Simulation summary

rev-vdW-DF2 run on Si-terminated MoSi2(10-11) slab (hexagonal bulk structure) with SiBr3 adsorbed (remark: the surface itself rearranges) finished: shortest adsorbate-surface Si-Si bond length = 2.36 angstrom, smallest bond length between Br of the adsorbate and Mo of the surface = 2.80 angstrom, smallest bond length between Br of the adsorbate and Si of the surface = 2.80 angstrom, longest Br-Si bond length in the adsorbate = 2.45 angstrom